Within r2SCAN, Y2Fe2Al2C (C2/m) is found to have an elastic stiffness C46 of -12.1 GPa.